Simulation summary

According to DFT (r2SCAN), La2Pd3PtSb4 (P-4m2) has a partial DOS of La 5d states at EF per eV and La atom of 0.44, a partial DOS of La 4f states at EF per eV and La atom of 0.099, a partial DOS of Pd 4d states at EF per eV and Pd atom of 0.20, a partial DOS of Pt 5d states at EF per eV and Pt atom of 0.28, a partial DOS of Sb 5s states at EF per eV and Sb atom of 0.030 and a partial DOS of Sb 5p states at EF per eV and Sb atom of 0.30.

According to r2SCAN+U, MnSnMoO6 (P42nm) has an absolute value of the spin moment μS at the Mn site (SOC included) of 3.44 μ_B, an absolute value of the spin moment μS at the Mo site (SOC included) of 0.58 μ_B and a net spin magnetisation including spin-orbit coupling of 5.00 μB per formula unit.

At the DFT (r2SCAN) level, LiAg2AsS4 (I-42m) shows a per-atom electron population of the occupied Ag(4d) states of 9.8, a normalized first moment of the occupied Ag 4d projected density of states about the VBM of -3.10 eV, a per-atom electron population of the occupied As(4s) states of 1.4, a normalized first moment of the occupied As 4s projected density of states about the VBM of -13.28 eV, a per-atom electron population of the occupied As(4p) states of 2.7 and a per-atom electron population of the occupied S(3p) states of 4.8.

According to DFT (r2SCAN), Mg2SnS (R-3m) has a density of states at the Fermi energy of 0.12 per eV per atom.

According to DFT (r2SCAN), Sr4InGe3 (Pmm2) (remark: metallic, and in good metals electrons carry most of the heat) has a Pugh's ratio B/G of 1.34, a P-wave velocity VP of 4.10 km/s, a transverse sound velocity of 2.51 km/s, an average sound speed v_avg of 2.77 km/s, a characteristic Debye temperature Θ of 263 K and a minimum lattice thermal conductivity of 0.52 W m-1 K-1.

According to DFT (r2SCAN), La8Ge5Te (I-4) has a density of states at the Fermi energy of 0.78 per eV per atom.

According to DFT (r2SCAN), MgRh4Ga3 (Pmmm) has a per-atom electron population of the occupied Rh(4d) states of 8.5, an occupied Rh 4d band center relative to the Fermi level of -2.74 eV, a per-atom electron population of the occupied Ga(4s) states of 1.0, an occupied Ga 4s band center relative to the Fermi level of -7.74 eV, a per-atom electron population of the occupied Ga(4p) states of 2.1 and an occupied Ga 4p band center relative to the Fermi level of -4.29 eV.

According to r2SCAN+rVV10, phenanthrene (C14H10) has a shear modulus of 3.9 GPa, a Young's modulus of 10.5 GPa, a Poisson's ratio of 0.34, a density ρ of 1.31 g/cc, a bulk modulus of 10.7 GPa and a universal anisotropy of 4.1.

According to DFT (r2SCAN), LiCdF3 (P6322) has a principal component of the electric field gradient at the fluorine site of 5.32 ×10²¹ V/m² and a ηQ(F) of 1.

According to DFT (r2SCAN), BaAg5Ga2 (Immm) has a σ_abs/V for a small spherical nanoparticle in water at λ = 400–700 nm of 30 μm²/μm³ and a σ_abs/V for a small spherical nanoparticle in water at λ = 700–1350 nm of 3.8 μm²/μm³.

According to DFT (r2SCAN), Sc3NiPt2Sn3 (P-62m) has a partial DOS of Sc 3d states at EF per eV and Sc atom of 0.25, a partial DOS of Ni 3d states at EF per eV and Ni atom of 0.23, a partial DOS of Pt 5d states at EF per eV and Pt atom of 0.11, a partial DOS of Sn 5s states at EF per eV and Sn atom of 0.034 and a partial DOS of Sn 5p states at EF per eV and Sn atom of 0.13.

At the r2SCAN+U shifted to the HSE06 gap level, NaNi(SO4)F·2H2O (P21/m) shows a 589 nm refractive index along an indicatrix axis inclined at 36° to a of 1.56, a refractive index nb at 589 nm of 1.57 and a principal index of refraction at λ = 589 nm with vibration direction 12° from c of 1.58.

According to DFT (r2SCAN), La2Cu4AgGe3 (P-4m2) has a σ_abs/V for a small spherical nanoparticle in water at λ = 400–700 nm of 18 μm²/μm³ and a σ_abs/V for a small spherical nanoparticle in water at λ = 700–1350 nm of 6.1 μm²/μm³.

At the r2SCAN+rVV10 level, C8H2Cl5N (P21/m) shows a NN C–H separation of 1.08 Å, a NN C–N separation of 1.28 Å, a nearest-neighbour spacing d(C–C) of 1.38 Å and a NN C–Cl separation of 1.70 Å.

According to DFT (r2SCAN), FeIr2Pt (I-4m2) has a principal component of the electric field gradient at the iron site of -1.00 ×10²¹ V/m² and a ηQ(Fe) of 0.00.

At the r2SCAN+rVV10 level, RbLi2OsCl8 (P-1) shows a me* (DOS) of 15 mₑ, an effective density of states for electrons at T = 300 K of 1.5e+21 cm⁻³, a spacing of the two lowest conduction bands in the spin channel of the CBM of 0.10 eV, an effective mass of holes of 8.0 mₑ, a hole density-of-states effective mass of 13 mₑ and an effective density of states at the valence band edge at 300 K of 1.1e+21 cm⁻³.

According to r2SCAN+rVV10, C34H31NO2 (P1) has a per-atom electron population of the occupied N(2p) states of 3.6 and a normalized first moment of the occupied N 2p projected density of states about the VBM of -3.38 eV.

At the DFT (r2SCAN) level, CaLaCo4P4 (P4/mmm) shows an on-site magnetic moment m_La of 0.05 μ_B and an on-site magnetic moment m_Co of 0.74 μ_B.

According to r2SCAN+rVV10, BaSrMgS3 (Pnma) has an elastic tensor component C44 of 25.6 GPa, an elastic tensor component C55 of 30.9 GPa and an elastic tensor component C66 of 28.4 GPa.

According to r2SCAN+U shifted to the HSE06 gap, K2FeAlB2P4O16(OH)2 (P1) has a lowest photon energy with direct absorption coefficient α_dir ≥ 1 μm⁻¹ of 4.22 eV, a calculated onset energy in excess of the band gap Eg of 0.01 eV, a lowest photon energy with direct absorption coefficient α_dir ≥ 10 μm⁻¹ of 4.44 eV, an absorption coefficient at 589 nm from direct transitions of 0.00 per μm and an ideal solar conversion efficiency of a 0.5 micron thick PV cell without phonon-assisted absorption of 0.0 %.

At the r2SCAN+rVV10 level, titanium tetrafluoride (P-1) shows an elastic tensor component C11 of 72.0 GPa, an elastic tensor component C12 of 3.7 GPa, an elastic tensor component C13 of 17.4 GPa, an elastic tensor component C22 of 29.4 GPa, an elastic tensor component C23 of 8.2 GPa and an elastic tensor component C33 of 30.5 GPa.

At the DFT (r2SCAN) level, SrRhZnSn2 (P4/nmm) shows a free-carrier plasma frequency of 4.53 eV, a root-mean-square Fermi velocity of 6.56 ×10⁵ m/s, a figure of merit ρ0λ of 16.4 ×10⁻¹⁶ Ω m², a min. plasma freq. of 3.37 eV, a maximum plasma frequency of 5.02 eV and a ρλ product along the best axis of 13.5 ×10⁻¹⁶ Ω m².

According to r2SCAN shifted to the HSE06 gap, KPrP4O12 (C2/c) (remark: 4f levels left out) has a lowest photon energy with direct absorption coefficient α_dir ≥ 1 μm⁻¹ of 7.92 eV, a calculated onset energy in excess of the band gap Eg of 0.51 eV, a lowest photon energy with direct absorption coefficient α_dir ≥ 10 μm⁻¹ of 8.56 eV, an absorption coefficient at 589 nm from direct transitions of 0.00 per μm and an ideal solar conversion efficiency of a 0.5 micron thick PV cell without phonon-assisted absorption of 0.0 %.

According to DFT (r2SCAN), NbSi (Cmcm) has a density of states at the Fermi energy of 0.51 per eV per atom.

At the DFT (r2SCAN) level, Sr2Pd4InSi3 (P-4m2) shows a per-atom electron population of the occupied Pd(4d) states of 9.3, an occupied Pd 4d band center relative to the Fermi level of -3.65 eV, a per-atom electron population of the occupied In(5s) states of 1.3, an occupied In 5s band center relative to the Fermi level of -5.78 eV, a per-atom electron population of the occupied In(5p) states of 2.2 and an occupied In 5p band center relative to the Fermi level of -3.12 eV.

At the DFT (r2SCAN) level, ordered Ba0.5Sr0.5In2 (P-6m2) shows an average net Bader charge per Ba atom of 1.15 e, an average net Bader charge per Sr atom of 1.33 e and an average net Bader charge per In atom of -0.62 e.

At the DFT (r2SCAN) level, TiTa5C4 (C2/m) shows a NN Ta–C separation of 2.15 Å and a NN Ti–C separation of 2.18 Å.

According to DFT (r2SCAN), Ca3RhSi3 (Cmcm) has a free-carrier plasma frequency of 2.78 eV, a root-mean-square Fermi velocity of 3.65 ×10⁵ m/s, a figure of merit ρ0λ of 24.7 ×10⁻¹⁶ Ω m², a min. plasma freq. of 1.41 eV, a maximum plasma frequency of 3.91 eV and a ρλ product along the best axis of 12.7 ×10⁻¹⁶ Ω m².

According to DFT (r2SCAN), Sc3OsAl3Si2 (P-62m) has a free-carrier plasma frequency of 2.07 eV, a root-mean-square Fermi velocity of 3.62 ×10⁵ m/s, a figure of merit ρ0λ of 42.3 ×10⁻¹⁶ Ω m², a min. plasma freq. of 1.86 eV, a maximum plasma frequency of 2.43 eV and a ρλ product along the best axis of 30.7 ×10⁻¹⁶ Ω m².

According to DFT (r2SCAN), Pt2AuSi4 (R-3m) has an interband contribution to ε2 at 3 eV of 9.4 and an interband contribution to ε2 at 5 eV of 8.6.

At the DFT (r2SCAN) level, Rb4PbO4 (P-1) shows a band gap pressure coefficient of 44.9 meV/GPa, a calculated volumetric deformation potential of the energy gap of -1.41 eV, a calculated hydrostatic deformation potential of the lowest direct gap (dE/d ln V) of -1.41 eV and a bulk modulus of 31.5 GPa.

According to DFT (r2SCAN), Zr4IrPd3 (Pm) has a reflectivity (450 nm) of 45 %, a reflectivity (550 nm) of 49 %, a reflectivity (633 nm) of 52 % and a reflectivity (650 nm) of 52 %.